First-principles data

| Formula | System | Method | Remark | E_rxn [eV] |
|---|---|---|---|---|
| 2×1-reconstructed clean Si(001) surface at +1.5% biaxial in-plane strain | reaction C (second layer) + Si (top layer) → C (top layer) + Si (second layer) (direct exchange between the top two layers; the two bonded atoms swap places directly, with no adatom or vacancy to help), lateral cell area of 2.44 nm² | r2SCAN+rVV10 | not checked against measurements | -0.80 |